r²SCAN+D4 predicts that rocksalt EuS (Fm-3m, No. 225) has an E_f of -2.5 eV per atom. When it is measured, the formation enthalpy is -451.9 kJ/mol (cubic, 298 K).